- formation of OsO3(OH)2 from OsO4 and H2O via gas-phase addition: ωB97M-V//ωB97X-D3(BJ) Eckart transmission coefficient for the highest-energy transition state at 100 °C 2.5, Eckart transmission coefficient for the highest-energy transition state at 200 °C 1.7, Eckart transmission coefficient for the highest-energy transition state at 300 °C 1.4, Eckart transmission coefficient for the highest-energy transition state at 400 °C 1.3
- gas-phase reaction WF6 + C6H5OH → W(OC6H5)F5 + HF, second reactant: a molecular model of a phenolic hydroxyl; surface modeled: an oxidised carbon mask, or a resist: ωB97M-V//ωB97X-D3(BJ) Eckart transmission coefficient for the highest-energy transition state at 100 °C 1.1, Eckart transmission coefficient for the highest-energy transition state at 200 °C 1, Eckart transmission coefficient for the highest-energy transition state at 300 °C 1, Eckart transmission coefficient for the highest-energy transition state at 400 °C 1
- the gas-phase reaction Mo(N(CH3)2)4 + SiH3OH → Mo(N(CH3)2)3(OSiH3) + HN(CH3)2, second reactant: a molecular model of a lone silanol, in its smallest model; surface modeled: silica: ωB97M-V//ωB97X-D3(BJ) Eckart transmission coefficient for the highest-energy transition state at 100 °C 1, Eckart transmission coefficient for the highest-energy transition state at 200 °C 1, Eckart transmission coefficient for the highest-energy transition state at 300 °C 1, Eckart transmission coefficient for the highest-energy transition state at 400 °C 1
- ligand-exchange reaction Co(acac)2(g) + AlH3(g) → CoH(acac)(g) + AlH2(acac)(g), acac: acetylacetonate: ωB97M-V//ωB97X-D3(BJ) Eckart transmission coefficient for the highest-energy transition state at 100 °C 1, Eckart transmission coefficient for the highest-energy transition state at 200 °C 1, Eckart transmission coefficient for the highest-energy transition state at 300 °C 1, Eckart transmission coefficient for the highest-energy transition state at 400 °C 1
- gas-phase reaction Cu(dmap)2 + H → Cu(CH3N(CH3)CHCH(CH3)O)(dmap) + H2, dmap: 1-dimethylamino-2-propoxide: ωB97M-V//ωB97X-D3(BJ) Eckart transmission coefficient for the highest-energy transition state at 100 °C 1.2, Eckart transmission coefficient for the highest-energy transition state at 200 °C 1.1, Eckart transmission coefficient for the highest-energy transition state at 300 °C 1.1, Eckart transmission coefficient for the highest-energy transition state at 400 °C 1.1
- oxidative addition reaction Pt(PF3)3 + HCl → PtHCl(PF3)3 in the gas phase: ωB97M-V//ωB97X-D3(BJ) Eckart transmission coefficient for the highest-energy transition state at 100 °C 1.6, Eckart transmission coefficient for the highest-energy transition state at 200 °C 1.3, Eckart transmission coefficient for the highest-energy transition state at 300 °C 1.2, Eckart transmission coefficient for the highest-energy transition state at 400 °C 1.2
- gas-phase ligand-exchange reaction SiF4 + Al(C2H5)3 → SiF3CH2CH3 + Al(C2H5)2F: ωB97M-V//ωB97X-D3(BJ) Eckart transmission coefficient for the highest-energy transition state at 100 °C 1, Eckart transmission coefficient for the highest-energy transition state at 200 °C 1, Eckart transmission coefficient for the highest-energy transition state at 300 °C 1, Eckart transmission coefficient for the highest-energy transition state at 400 °C 1
- gas-phase reaction MoH2Cp2 + SiH3OH → MoH(OSiH3)Cp2 + H2, second reactant: a molecular model of a lone silanol, in its smallest model; surface modeled: silica: ωB97M-V//ωB97X-D3(BJ) Eckart transmission coefficient for the highest-energy transition state at 100 °C 1.4, Eckart transmission coefficient for the highest-energy transition state at 200 °C 1.2, Eckart transmission coefficient for the highest-energy transition state at 300 °C 1.1, Eckart transmission coefficient for the highest-energy transition state at 400 °C 1.1
- the gas-phase ligand exchange MoH2Cp2 + Zn(C2H5)2 → MoH(C2H5)Cp2 + ZnH(C2H5): ωB97M-V//ωB97X-D3(BJ) Eckart transmission coefficient for the highest-energy transition state at 100 °C 1, Eckart transmission coefficient for the highest-energy transition state at 200 °C 1, Eckart transmission coefficient for the highest-energy transition state at 300 °C 1, Eckart transmission coefficient for the highest-energy transition state at 400 °C 1
- ZrCl3 + SiCl4 abstraction channel of the gas-phase ZrCl4 + SiCl3 reaction: ωB97M-V//ωB97X-D3(BJ) Eckart transmission coefficient for the highest-energy transition state at 100 °C 1, Eckart transmission coefficient for the highest-energy transition state at 200 °C 1, Eckart transmission coefficient for the highest-energy transition state at 300 °C 1, Eckart transmission coefficient for the highest-energy transition state at 400 °C 1
- reaction MoO2F2(g) + SiH4(g) → MoO2(SiH3)F(g) + HF(g): ωB97M-V//ωB97X-D3(BJ) Eckart transmission coefficient for the highest-energy transition state at 100 °C 2, Eckart transmission coefficient for the highest-energy transition state at 200 °C 1.5, Eckart transmission coefficient for the highest-energy transition state at 300 °C 1.3, Eckart transmission coefficient for the highest-energy transition state at 400 °C 1.2
- the gas-phase reaction WCl5 + B(OH)(OSiH3)2 → W(OB(OSiH3)2)Cl4 + HCl, second reactant: a molecular model of boron's hydroxyl; surface modeled: silica: ωB97M-V//ωB97X-D3(BJ) Eckart transmission coefficient for the highest-energy transition state at 100 °C 1.8, Eckart transmission coefficient for the highest-energy transition state at 200 °C 1.4, Eckart transmission coefficient for the highest-energy transition state at 300 °C 1.3, Eckart transmission coefficient for the highest-energy transition state at 400 °C 1.2
- gas-phase ligand-exchange reaction NbI5 + Si2H6 → NbHI4 + SiH3SiH2I: ωB97M-V//ωB97X-D3(BJ) Eckart transmission coefficient for the highest-energy transition state at 100 °C 1, Eckart transmission coefficient for the highest-energy transition state at 200 °C 1, Eckart transmission coefficient for the highest-energy transition state at 300 °C 1, Eckart transmission coefficient for the highest-energy transition state at 400 °C 1
- gas-phase protolysis Ru(EtCp)(dmpd) + HCl → Ru(dmpd)Cl + EtCpH, EtCpH: 1-ethylcyclopentadiene, dmpd: 2,4-dimethylpentadienyl: ωB97M-V//ωB97X-D3(BJ) Eckart transmission coefficient for the highest-energy transition state at 100 °C 1, Eckart transmission coefficient for the highest-energy transition state at 200 °C 1, Eckart transmission coefficient for the highest-energy transition state at 300 °C 1, Eckart transmission coefficient for the highest-energy transition state at 400 °C 1
- formation of WO(SiH3)(OH)Cl2 from WO2Cl2 and SiH4 via gas-phase addition: ωB97M-V//ωB97X-D3(BJ) Eckart transmission coefficient for the highest-energy transition state at 100 °C 5.5, Eckart transmission coefficient for the highest-energy transition state at 200 °C 2.5, Eckart transmission coefficient for the highest-energy transition state at 300 °C 1.8, Eckart transmission coefficient for the highest-energy transition state at 400 °C 1.5
- reaction of Ni(CH2CHCH2)2 with HCOOH to form Ni(CH2CHCH2)(HCOO) and CH3CHCH2 in the gas phase: ωB97M-V//ωB97X-D3(BJ) Eckart transmission coefficient for the highest-energy transition state at 100 °C 2.9, Eckart transmission coefficient for the highest-energy transition state at 200 °C 1.9, Eckart transmission coefficient for the highest-energy transition state at 300 °C 1.5, Eckart transmission coefficient for the highest-energy transition state at 400 °C 1.4
- gas-phase ligand-exchange reaction HfF4 + SiH2Cl2 → HfClF3 + SiH2ClF: ωB97M-V//ωB97X-D3(BJ) Eckart transmission coefficient for the highest-energy transition state at 100 °C 1, Eckart transmission coefficient for the highest-energy transition state at 200 °C 1, Eckart transmission coefficient for the highest-energy transition state at 300 °C 1, Eckart transmission coefficient for the highest-energy transition state at 400 °C 1
- the gas-phase silylation CrO2Cl2 + Si2H6 → CrO2(SiH3)Cl + SiH3Cl: ωB97M-V//ωB97X-D3(BJ) Eckart transmission coefficient for the highest-energy transition state at 100 °C 1, Eckart transmission coefficient for the highest-energy transition state at 200 °C 1, Eckart transmission coefficient for the highest-energy transition state at 300 °C 1, Eckart transmission coefficient for the highest-energy transition state at 400 °C 1
- the gas-phase oxidative addition CoCp(CO) + CH4 → CoH(CH3)Cp(CO): ωB97M-V//ωB97X-D3(BJ) quantum tunnelling correction factor at 100 °C from the Eckart model for the singlet pathway's highest transition state 1.5, quantum tunnelling correction factor at 200 °C from the Eckart model for the singlet pathway's highest transition state 1.3, quantum tunnelling correction factor at 300 °C from the Eckart model for the singlet pathway's highest transition state 1.2, quantum tunnelling correction factor at 400 °C from the Eckart model for the singlet pathway's highest transition state 1.1
- vapor-phase ligand redistribution TaCl5 + Al(N(CH3)2)3 → Ta(N(CH3)2)Cl4 + Al(N(CH3)2)2Cl: ωB97M-V//ωB97X-D3(BJ) Eckart transmission coefficient for the highest-energy transition state at 100 °C 1, Eckart transmission coefficient for the highest-energy transition state at 200 °C 1, Eckart transmission coefficient for the highest-energy transition state at 300 °C 1, Eckart transmission coefficient for the highest-energy transition state at 400 °C 1
- gas-phase protolysis Ir(C2H4)2Cp + N2H4 → Ir(NH2NH)(C2H4)2 + CpH: ωB97M-V//ωB97X-D3(BJ) Eckart transmission coefficient for the highest-energy transition state at 100 °C 1.2, Eckart transmission coefficient for the highest-energy transition state at 200 °C 1.1, Eckart transmission coefficient for the highest-energy transition state at 300 °C 1.1, Eckart transmission coefficient for the highest-energy transition state at 400 °C 1.1
- gas-phase reaction Si(CH3)3(N(CH3)2) + SiH(NH2)3 → SiH(CH3)3 + Si(NH2)3(N(CH3)2), second reactant: a molecular model of a hydride on nitride; surface modeled: silicon nitride: ωB97M-V//ωB97X-D3(BJ) Eckart transmission coefficient for the highest-energy transition state at 100 °C 1, Eckart transmission coefficient for the highest-energy transition state at 200 °C 1, Eckart transmission coefficient for the highest-energy transition state at 300 °C 1, Eckart transmission coefficient for the highest-energy transition state at 400 °C 1
- gas-phase ligand-exchange reaction IrF6 + Al(CH3)3 → Ir(CH3)F5 + Al(CH3)2F: ωB97M-V//ωB97X-D3(BJ) Eckart transmission coefficient for the highest-energy transition state at 100 °C 1, Eckart transmission coefficient for the highest-energy transition state at 200 °C 1, Eckart transmission coefficient for the highest-energy transition state at 300 °C 1, Eckart transmission coefficient for the highest-energy transition state at 400 °C 1
- the gas-phase insertion BCl3 + SiF2 → BCl2SiClF2: ωB97M-V//ωB97X-D3(BJ) Eckart transmission coefficient for the highest-energy transition state at 100 °C 1, Eckart transmission coefficient for the highest-energy transition state at 200 °C 1, Eckart transmission coefficient for the highest-energy transition state at 300 °C 1, Eckart transmission coefficient for the highest-energy transition state at 400 °C 1